Task: estimate the r²SCAN+rVV10//rev-vdW-DF2 result for the elementary step N2H4* + * → NH2NH* + H* on Rh(111) (remark: not checked against measurements; the slab's lower magnetic state isn't used).
Answer: energy change of the surface reaction, each species adsorbed on its own -0.50 eV

Q: What does r²SCAN+rVV10//rev-vdW-DF2 give for the reaction Mo(N(CH3)2)4* → Mo(CH3NCH2)(N(CH3)2)3* + H* on Mo(321) (remark: this method puts whole depositions too far uphill)?
A: The energy change of the surface reaction, each species adsorbed on its own is -0.91 eV.

Task: estimate the rev-vdW-DF2//r²SCAN+rVV10 result for the reaction Ge-H* + SnCl4 → Ge-SnCl3* + HCl on H-terminated Ge(100)-(2×1), one H per surface dimer atom (in-plane cell area 1.28 nm²) (remark: not checked against measurements).
Answer: net reaction energy with reactants and products at infinite separation -0.64 eV

Q: What does rev-vdW-DF2//r²SCAN+rVV10 give for the reaction Cl* + aniline → NHPh* + HCl on Cl-terminated Si(100)-(2×1), one Cl per surface dimer atom (in-plane cell area 1.18 nm²) (remark: not checked against measurements)?
A: The energy change of reaction from isolated reactants to adsorbed products is 0.14 eV, the net reaction energy with reactants and products at infinite separation is 0.34 eV and the energy required to desorb the gaseous product is 0.20 eV.